{"formula": "Br/Al(110) at a coverage of 4.4 atoms/nm²", "case": "recoil ejection of Br from the surface, kick along the outward normal to the Br atom, which has 1 Br-Al bond to the surface and is outermost, 0.90 nm² cell at 0 K", "xc": "PBEsol on r²SCAN geometries", "remark": "the same calculation in r2SCAN missed its lab check on differences between elements' cohesive energies", "frozen-atom removal energy (to take neutral Br far away with every atom frozen) [eV]": 3.37}
{"formula": "β-Si3N4(10-10), initially bare, with 2 N replaced by 3 O at 0.8 per nm²", "case": "recoil ejection of Si from the surface, kick along the outward normal to the Si atom, which has 3 Si-N and 1 Si-O bonds to the surface and lies 2.20 Å below the highest atom, 1.32 nm² cell at 0 K", "xc": "RPBE on r²SCAN geometries", "remark": "not checked against measurements", "frozen-atom removal energy (to take neutral Si far away with every atom frozen) [eV]": 15.32}
{"formula": "α-cristobalite SiO2(101) with 4.9 single silanols per nm² after addition of 0.6 HF per nm²", "case": "recoil ejection of SiF from the surface, kick along the outward normal to the group SiF as a whole, which has 3 Si-O bonds to the surface and whose Si lies 3.13 Å below the highest atom, 1.63 nm² cell at 0 K", "xc": "r²SCAN", "remark": "not checked against measurements", "frozen-atom removal energy (to take neutral SiF far away with every atom frozen) [eV]": 16.27}
{"formula": "hydroxylated monoclinic HfO2 (-111) with terminal and bridging OH densities of 2.3 and 2.3 nm⁻²", "case": "recoil ejection of Hf from the surface, kick along the outward normal to the Hf atom, which has 6 Hf-O bonds to the surface and lies 2.28 Å below the highest atom, 1.31 nm² cell at 0 K", "xc": "RPBE on r²SCAN geometries", "remark": "not checked against measurements", "frozen-atom removal energy (to take neutral Hf far away with every atom frozen) [eV]": 22.16}